Computed values

According to HSE06 hybrid DFT, Cu2ZnSiSe2S2 (space group C2, No. 5) has a computed smallest direct gap of 2.05 eV, a D_calc of 4.64 g cm⁻³ and a decomposition energy ΔE_d (compound minus competing phases) of 11 meV/atom. At the r2SCANh level, CuHg2BS4 (space group I-42m, No. 121) shows a computed smallest direct gap of 1.42 eV, a bandgap calculated with spin–orbit coupling (SOC) of 1.15 eV, a D_calc of 6.45 g cm⁻³ and a decomposition energy ΔE_d (compound minus competing phases) of 75 meV/atom. According to HSE06 hybrid DFT, Rb4CdBr6 (space group R-3c, No. 167) has a computed smallest direct gap of 4.52 eV and a bandgap calculated with spin–orbit coupling (SOC) of 4.38 eV. At the HSE06 hybrid DFT level, Li3LuCl6 (space group C2) shows a computed smallest direct gap of 6.91 eV. According to HSE06 hybrid DFT, Cd2SnGeP4 (space group I-4, No. 82) has a computed smallest direct gap of 1.40 eV. According to HSE06 hybrid DFT, SrYAgS3 (space group Cmcm, No. 63) has a computed smallest direct gap of 2.87 eV. According to HSE06 hybrid DFT, sillenite-type Bi12SiO20 has a computed smallest direct gap of 3.98 eV, a D_calc of 9.02 g cm⁻³ and a decomposition energy ΔE_d (compound minus competing phases) of 0 meV/atom. When it is measured, the density is 9.3 g/cm³ (sillenite). According to r2SCAN+U, BaCuV2O7 (space group Pnma, No. 62) has a computed smallest direct gap of 2.51 eV and a bandgap calculated with spin–orbit coupling (SOC) of 2.21 eV. According to r2SCANh, Zr3SiO8 (space group I-42m, No. 121) has a computed smallest direct gap of 5.63 eV, a bandgap calculated with spin–orbit coupling (SOC) of 5.45 eV, a D_calc of 5.58 g cm⁻³ and a decomposition energy ΔE_d (compound minus competing phases) of 48 meV/atom. At the HSE06 hybrid DFT level, ordered Mg0.2Hg0.8Te (space group I-4, No. 82) shows a computed smallest direct gap of 0.57 eV. According to HSE06 hybrid DFT, Ho4MgS7 (space group Cm, No. 8) (remark: 4f levels left out) has a computed smallest direct gap of 2.18 eV. At the HSE06 hybrid DFT level, Ca3Ga4O9 (space group Cmm2, No. 35) shows a computed smallest direct gap of 4.43 eV.